Calculated properties

Formula; Space group; Method; Result
monoclinic Cs7Co4Se8; No. 15; r²SCAN+rVV10; "average net Bader charge per Cs atom 0.78 e; average net Bader charge per Co atom 0.68 e; average net Bader charge per Se atom -1.02 e"
monoclinic Fe2SnI8; No. 12; r²SCAN+U+rVV10; calculated VBM–CBM gap 1.06 eV
orthorhombic BaInF5; No. 26; r2SCAN meta-GGA; "mean Bader basin volume V_Bader of Ba 23.1 Å³; mean Bader basin volume V_Bader of In 10.7 Å³; mean Bader basin volume V_Bader of F 13.5 Å³"
monoclinic Sr2Si2Se5; No. 14; HSE06 hybrid DFT; calculated VBM–CBM gap 2.85 eV
rhombohedral La3Y3ScSe8; No. 166; r²SCAN+rVV10; "principal EFG component Vzz at the La site -2.56 ×10²¹ V/m²; ηQ(La) 0.44; absolute value of eQV_zz/h at the lanthanum nucleus 12.8 MHz; highest La NQR frequency 2.68 MHz; principal EFG component Vzz at the Y site 0.47 ×10²¹ V/m²; ηQ(Y) 0.89"
tetragonal Mg2TiRh4Ga; No. 123; r2SCAN meta-GGA; "electron occupation of the 3d subshell per titanium atom 2.7; centroid of the occupied Ti 3d PDOS (EF = 0) -2.70 eV; electron occupation of the 4d subshell per rhodium atom 8.6; centroid of the occupied Rh 4d PDOS (EF = 0) -2.64 eV; electron occupation of the 4s subshell per gallium atom 1.2; centroid of the occupied Ga 4s PDOS (EF = 0) -7.29 eV"
tetragonal Ti3PdN; No. 140; r2SCAN meta-GGA; ρλ figure of merit along the worst transport axis 29.6 ×10⁻¹⁶ Ω m²
tetragonal RuRh5Pt2; No. 139; r2SCAN meta-GGA; "electron occupation of the 4d subshell per ruthenium atom 7.1; centroid of the occupied Ru 4d PDOS (EF = 0) -3.21 eV; electron occupation of the 4d subshell per rhodium atom 8.1; centroid of the occupied Rh 4d PDOS (EF = 0) -3.14 eV; electron occupation of the 5d subshell per platinum atom 8.9; centroid of the occupied Pt 5d PDOS (EF = 0) -3.75 eV"